trigonal V2PdAuS4 (space group P-3m1, #164), indium at the vanadium position, 1 in 8 | PBEsol+DMFT | maximum PM-phase persistent d-shell moment: 0.881 μ_B | largest unscreened (instantaneous) d-shell local moment: 1.940 μ_B
tetragonal Zr6TiV3Ag2 (space group I4mm, #107) | PBEsol+DMFT | maximum PM-phase persistent d-shell moment: 1.212 μ_B | largest unscreened (instantaneous) d-shell local moment: 2.228 μ_B | quasiparticle mass renormalization: 1.679
3R-GaSe, vanadium at the gallium position (site 2 of 2), 12.5% V | PBEsol+DMFT | maximum PM-phase persistent d-shell moment: 2.214 μ_B | largest unscreened (instantaneous) d-shell local moment: 2.527 μ_B
3R-AgInO2, chromium at the silver position, 25% Cr | PBEsol+DMFT | maximum PM-phase persistent d-shell moment: 4.712 μ_B | largest unscreened (instantaneous) d-shell local moment: 4.743 μ_B
CoPt2Pd2 (space group I4/mmm), (110) surface, 3.8 Å film | PBEsol+DMFT | maximum PM-phase persistent d-shell moment: 1.873 μ_B | largest unscreened (instantaneous) d-shell local moment: 2.030 μ_B
tetragonal Mn3Co4Pt (space group P-4m2, #115) | PBEsol+DMFT | maximum PM-phase persistent d-shell moment: 2.865 μ_B | largest unscreened (instantaneous) d-shell local moment: 3.225 μ_B
trigonal LaRuSbO6 (space group P312, #149) | PBEsol+DMFT | maximum PM-phase persistent d-shell moment: 1.751 μ_B | largest unscreened (instantaneous) d-shell local moment: 2.088 μ_B
tetragonal Ti2SiAsTe2 (space group P-4m2, #115), sheet, 1 layer | PBEsol+DMFT | maximum PM-phase persistent d-shell moment: 0.099 μ_B | largest unscreened (instantaneous) d-shell local moment: 1.610 μ_B | quasiparticle mass renormalization: 1.144
βII-Li2MnSiO4, neutral missing oxygen atom (site 1 of 3), 32-atom cell | PBEsol+DMFT | maximum PM-phase persistent d-shell moment: 4.838 μ_B | largest unscreened (instantaneous) d-shell local moment: 4.855 μ_B
Nb2Cu3Al (space group P63/mmc), neutral Cu-on-Al antisite, 36-atom cell | PBEsol+DMFT | maximum PM-phase persistent d-shell moment: 0.426 μ_B | largest unscreened (instantaneous) d-shell local moment: 1.816 μ_B
L10 NiFe (space group P4/mmm), Re substituting for Ni, 12.5% Re | PBEsol+DMFT | maximum PM-phase persistent d-shell moment: 1.863 μ_B | largest unscreened (instantaneous) d-shell local moment: 2.397 μ_B
tetragonal Rh4NiZnIn2 (space group P4/mmm, #123), neutral missing indium atom (site 1 of 2), 32-atom cell | PBEsol+DMFT | maximum PM-phase persistent d-shell moment: 0.699 μ_B | largest unscreened (instantaneous) d-shell local moment: 1.186 μ_B
tetragonal Ca2CoNi3P4 (space group P-4m2, #115), neutral missing calcium atom, 40-atom cell | PBEsol+DMFT | maximum PM-phase persistent d-shell moment: 0.450 μ_B | largest unscreened (instantaneous) d-shell local moment: 1.482 μ_B
Ta2NbW2Mo4 (space group C2/m) | PBEsol+DMFT | maximum PM-phase persistent d-shell moment: 0.072 μ_B | largest unscreened (instantaneous) d-shell local moment: 1.738 μ_B | quasiparticle mass renormalization: 1.048
tetragonal MnPtNi2N (space group P4/mmm, #123), cadmium at the manganese position, 1 in 8 | PBEsol+DMFT | maximum PM-phase persistent d-shell moment: 3.645 μ_B | largest unscreened (instantaneous) d-shell local moment: 3.799 μ_B
Mn2Co3Ga (space group P-3m1), neutral Mn-on-Co antisite (next to 3 Ga and 5 Mn), 36-atom cell | PBEsol+DMFT | maximum PM-phase persistent d-shell moment: 3.241 μ_B | largest unscreened (instantaneous) d-shell local moment: 3.461 μ_B